Simulation summary

DFT-r2SCAN gives RhSnPb [Ima2] a theoretical E_g of 0.00 eV.
DFT-r2SCAN gives ZrAuIn [P-62m] a theoretical E_g of 0.00 eV.
PBEsol+SOC predicts that the (0001) surface of Au2Cu3 [R-3m] (3.6 Å film) has a theoretical E_g of 0.00 eV.
DFT-PBEsol gives YTi2S4I [P4/mmm] a theoretical E_g of 0.00 eV.
DFT-r2SCAN gives the (100) surface of Zr4NiCu [I422] (9.8 Å film) a theoretical E_g of 0.00 eV.
DFT-PBEsol predicts that Mo12SnPb3 [Fm-3] has a theoretical E_g of 0.00 eV.
DFT-HSE06 predicts that the (110) face of La2RhPdGe4 [Amm2] (7.7 Å slab) has a theoretical E_g of 0.00 eV.
DFT-PBEsol predicts that the (100) face of HfPdGa2 [Pnma] (16.3 Å slab) has a theoretical E_g of 0.00 eV.
HSEsol predicts that the (110) face of Pb3ZnSTe3 [Amm2] (10.3 Å slab) has a theoretical E_g of 1.57 eV.
DFT-PBEsol gives a (100) film of Ti2Pt (about 8 Å thick, with Cu for the outermost Pt) a theoretical E_g of 0.00 eV.
HSE12 gives the (100) face of Hf4ZrC2N3 [C2/m] (18.6 Å slab) a theoretical E_g of 0.00 eV.
DFT-PBEsol predicts that Ca2GaGeAs [P21/m] has a theoretical E_g of 0.00 eV.